Computed values

Calculations on Mg10AuBi4 [I4/m] with r²SCAN+rVV10 yield a bulk modulus of 40 GPa.